Calculated properties

beta-Si3N4 (P63/m), Pd on Si's site by r2SCAN with HSE06 band edges (remark: a charge may not be stable; the carriers may be the host's own) => max. stable charge state q 2 e
h-BN (P63/mmc), Si on B's site by DD-RSH-CAM (remark: this method missed its lab check) => max. stable charge state q 1 e, lower end of the stable charge-state range -1 e